crystal  space group  functional  result
Fr2CuCrS4  Fddd  r²SCAN+rVV10  worst-axis ρ0λ 218 ×10⁻¹⁶ Ω m²; spin polarization P of the electric current 100 %
ThPaV₂O₈  No. 82  r²SCAN+U  convex hull distance ΔE_hull 72 meV/atom; D_calc 7.63 g/cm3; SOC-corrected formation energy -3.318 eV per atom